First-principles data

With r2SCAN+rVV10, we obtain for the reaction Si-Si + H2S → Si-SH + H-Si of one molecule with one Si-Si bond in amorphous hydrogenated silicon with 10 at.% hydrogen content (simulated as H₁₂Si₁₀₈) (at one 2.29 Å bond picked as typical, with the attacked Si bonded to 1 H and 3 Si, and the leaving Si to 4 Si at angles of 103°, 113° and 123° to the bond, in the product) (remark: a learned potential made the glass; other bonds change too; the attacked bond doesn't fully break) a r(Si_attacked···Si_leaving) of 2.29 Å, a distance between the attacked Si and the S of the molecule of 2.31 Å, a distance between the S of the molecule and the transferred H of 3.15 Å and a distance d(Si–H) between the leaving and transferred atoms of 1.66 Å.